Calculated properties

Calculations on a free-standing 2D crystal of YPSe₄ [No. 2] (2 layers) with DFT-LDA yield an ionization energy of 6.1 eV.
Calculations on a neutral zinc-site vacancy (VZn) in a sheet of ZnBr₂ (zinc bromide) (36-atom cell) with hybrid DFT (HSE06) yield an ionization energy of 7.3 eV.
With DFT-LDA, we obtain for the Cu₂SiSSe₂ (100) surface [No. 36] (11.4 Å film) an ionization energy of 5.2 eV.
Calculations on a sheet of In2Sb4Te9 [Cm] (1 layer) with HLE17 (remark: doubtful) yield an ionization energy of 6.4 eV.